Simulation summary

WC2 (R-3m, rhombohedral) | RPA@r2SCAN | energy of formation 1.06 eV per atom
Zr5S4 (I4/m, tetragonal), at 10 GPa | GFN1-xTB (tight binding) | calculated band gap 0.00 eV
LuTlTe2 (P6_3/mmc, hexagonal), in the unit cell of CsLuTe2 | CAM-B3LYP+SOC | calculated smallest direct gap 4.522 eV | shear modulus (Hill average) 9.60 GPa | Young's modulus (Hill average) 24.42 GPa | elastic constant C11 44.26 GPa | elastic constant C12 11.65 GPa | elastic constant C13 3.94 GPa
CuGd2O4 (I4/mmm, tetragonal), at 4 GPa | PBEsol | change in volume -2.457 %
Sc4NiIn3 (P4/mmm), spins alternating (110) planes | SOGGA11 | net moment 0.00 μB per atom
Sc2InS (R-3m), +3% uniaxial strain along [1-100] | LDA | volume 19.8 Å³ per atom
MoSrS4 (I4_1/amd, tetragonal), (001)-plane biaxial strain: +4.5%, cell clamped out of plane | GLLB-SC | hole mass (harmonic mean over directions) 2.498 m_e
Ga3AgAsPSe2 (P2, monoclinic), Pmm2 ordering | PET-OMAD-S (machine-learned potential) | volume 22.8 Å³ per atom
Sn7S6Se (R-3, rhombohedral), ε_biax = +2.25% in the (11-20) plane | mBEEF | volume 26.1 Å³ per atom
Al5Ti4Pt (P4/m, tetragonal), +2.4% [001] uniaxial strain | BLYP | calculated band gap 0.00 eV
GaBr2I (C2/m), at 2 GPa | r²SCAN (remark: doubtful) | hole mass (harmonic mean over directions) 1.986 m_e
Sn4ZnPt3La2 (P-4m2, tetragonal), ε_biax = +3% in the (001) plane | r²SCAN | strain normal to the (001) plane -3.737 %